DFT results

rock-salt ZnO (Fm-3m)
functional: RPA on RPBE's orbitals, for r2SCAN's lowest face
surface energy by the RPA: 0.84 J/m²

Ruddlesden-Popper barium orthoplumbate
functional: RPA on RPBE's orbitals, for r2SCAN+rVV10's lowest face
surface energy by the RPA: 0.69 J/m²

Ca2Al3Sn (R-3m)
functional: RPA on RPBE's orbitals, for r2SCAN's lowest face
surface energy by the RPA: 0.84 J/m²

antifluorite magnesium silicide
functional: RPA on RPBE's orbitals, for r2SCAN+rVV10's lowest face
surface energy by the RPA: 0.72 J/m²

rock-salt TaC (Fm-3m)
functional: RPA on RPBE's orbitals, for r2SCAN's lowest face
surface energy by the RPA: 2.06 J/m²

NdCo2B2 (I4/mmm)
functional: RPA on RPBE's orbitals, for r2SCAN's lowest face
surface energy by the RPA: 2.24 J/m²

Pt2Mo-type VNi2 (No. 71)
functional: RPA on RPBE's orbitals, for r2SCAN+rVV10's lowest face
surface energy by the RPA: 2.63 J/m²

KScO2 (No. 166)
functional: RPA on RPBE's orbitals, for r2SCAN+rVV10's lowest face
surface energy by the RPA: 0.70 J/m²

AlSiCN (No. 156)
functional: RPA on RPBE's orbitals, for r2SCAN's lowest face
surface energy by the RPA: 2.72 J/m²

CeCoGa (No. 12)
functional: RPA on RPBE's orbitals, for r2SCAN's lowest face
surface energy by the RPA: 1.38 J/m²

TmP (Fm-3m)
functional: RPA on RPBE's orbitals, for r2SCAN's lowest face
surface energy by the RPA: 0.98 J/m²

PmCd2Sn (No. 123)
functional: RPA on RPBE's orbitals, for r2SCAN's lowest face
surface energy by the RPA: 0.96 J/m²

ordered Ge0.5Si0.5O2 (No. 65)
functional: RPA on RPBE's orbitals, for r2SCAN's lowest face
surface energy by the RPA: 1.47 J/m²

aluminum antimonate (AlSbO4) (No. 65)
functional: RPA on RPBE's orbitals, for r2SCAN's lowest face
surface energy by the RPA: 0.82 J/m²

HgGeSe (No. 44)
functional: RPA on RPBE's orbitals, for r2SCAN+rVV10's lowest face
surface energy by the RPA: 0.25 J/m²

Mo3N2 (No. 166)
functional: RPA on RPBE's orbitals, for r2SCAN's lowest face
surface energy by the RPA: 2.92 J/m²